Simulation summary

RPBE+D4 run on Al diffusion along the coincidence interface of Cu(111) with two sheets of graphene, graphene strained by -1.5% and -1.5% to fit a 12:13 surface-cell match at 16.1° rotation (remark: the same calculation in r2SCAN missed its lab check; an idealized interface; its electronic state is unsure; its dispersion energy is unsure) finished: Em of the Al interstitial/interstitialcy along [-101] = 0.96 eV, Em of the Al interstitial/interstitialcy along [1-21] = 0.96 eV